DFT results

Hg₃ZrTe₂Br₆ (space group R3̄m) (non-spin-polarized) was studied in r2SCAN+rVV10, where its volume equals 34 Å³ per atom.
Within r2SCAN+rVV10, Na₇P₅O₁₆ (space group P1) is found to have a density of 2.47 g/cm³, an energy above competing phases of 63 meV/atom and a cohesive energy of 4.93 eV/atom.
Within rev-vdW-DF2, PtTe2 (space group P-3m1) is found to have a net magnetic moment of 0.0 μB per atom.
Within r2SCAN, CsIn₄SbAs (space group I4̄m2) is found to have a density of 5.19 g/cm³, an energy above competing phases of 81 meV/atom and a states at Fermi level of 0.35 per eV per atom.
YRhH₃ (space group Cmcm) was studied in PBEsol, where its formation energy equals -0.7 eV per atom.
Within r2SCAN+rVV10, ThTe (space group P6̄m2) is found to have a density of 9.47 g/cm³, an energy above competing phases of 30 meV/atom, a cohesive energy of 5.68 eV/atom and a states at Fermi level of 0.31 per eV per atom. When ThTe (CsCl type, Pm-3m) is measured, the density is 10.61 g/cm³ (X-ray density).
Within r2SCAN, ZnSO₄ (space group Pnma) is found to have an electronic permittivity of 2.86, a lowest optical vibration at Γ of -44 cm⁻¹ and a highest vibration at Γ, with the longitudinal shift of 1249 cm⁻¹.
alpha-CaAlF₅ was studied in r2SCAN+rVV10, where its formation energy equals -4.1 eV per atom.
Sr₂GaHf₂N₅ (space group P3m1) was studied in r2SCAN+rVV10, where its net magnetic moment equals 0.0 μB per atom.
Within r2SCAN, HfNb₂ (space group I4/mmm) is found to have a formation energy of 0.0 eV per atom.
Within r2SCAN+rVV10, LuAgCd3Se5 (space group P3m1) is found to have a formation energy of -1.0 eV per atom.
Na₅InO₄ (space group P4̄2m) was studied in HSE06, where its calculated band gap equals 2.9 eV.